{"formula": "low-density a-InGaZnO₄ model with ρ = 5.24 g·cm⁻³", "case": "O atom (bonded to 2 In and 1 Ga; 2.68 Å from the defect) at an O vacancy (charge 0; the missing O was bonded to 1 Ga and 3 Zn; nearest metals Ga at 1.6 Å, Zn at 1.7 Å, Zn at 2.5 Å, Zn at 2.6 Å and Zn at 3.7 Å)", "xc": "HSE06 on r2SCAN geometries", "remark": "such values missed their lab check; a learned potential made the glass", "quadrupole coupling C_Q of ¹⁷O [MHz]": 6.29}
{"formula": "amorphous InGaZnO_x (In/Ga/Zn molar ratio 5/1/3)", "case": "O atom (bonded to 2 In and 2 Zn at 1.93 to 2.20 Å), non-defective cell, melt-quench realization 2", "xc": "LAK on r2SCAN geometries", "remark": "such values missed their lab check; a learned potential made the glass", "quadrupole coupling C_Q of ¹⁷O [MHz]": -3.45}
{"formula": "amorphous In-Ga-Zn oxide (In:Ga:Zn = 2:1:1)", "case": "O atom (bonded to 2 In, 1 Ga and 1 Zn at 1.90 to 2.41 Å), defect-free, quenched sample 2", "xc": "LAK on r2SCAN geometries", "remark": "such values missed their lab check; a learned potential made the glass", "quadrupole coupling C_Q of ¹⁷O [MHz]": 2.98}
{"formula": "amorphous InGaZnO_x (In/Ga/Zn molar ratio 3/1/1)", "case": "O atom (bonded to 4 In at 2.17 to 2.40 Å), non-defective cell, melt-quench realization 3", "xc": "LAK on r2SCAN geometries", "remark": "such values missed their lab check; a learned potential made the glass", "quadrupole coupling C_Q of ¹⁷O [MHz]": 2.76}
{"formula": "amorphous Ga-Zn mixed oxide with a molar Ga-to-Zn ratio of 1:5", "case": "O atom (bonded to 4 Zn; 3.24 Å from the defect) at interstitial H (charge -1; as H on metal; nearest metals Zn at 1.6 Å, Zn at 1.7 Å, Zn at 3.2 Å, Zn at 3.2 Å and Zn at 3.2 Å)", "xc": "r2SCAN meta-GGA", "remark": "such values missed their lab check; a learned potential made the glass; usually not the lowest form at this charge", "quadrupole coupling C_Q of ¹⁷O [MHz]": -2.78, "field-gradient asymmetry η": 0.64}
{"formula": "amorphous InGaZnO_x (In/Ga/Zn molar ratio 1/1/2)", "case": "O atom (bonded to 1 In and 3 Zn; 3.62 Å from the defect) at an O vacancy (charge 0; the missing O was bonded to 1 In, 1 Ga and 2 Zn; nearest metals Zn at 1.6 Å, In at 1.9 Å, Zn at 2.3 Å, Ga at 2.5 Å and Zn at 3.2 Å)", "xc": "HSE06 on r2SCAN geometries", "remark": "such values missed their lab check; a learned potential made the glass; it may ionize in a larger cell; includes a lasting rearrangement of the glass", "quadrupole coupling C_Q of ¹⁷O [MHz]": -1.42}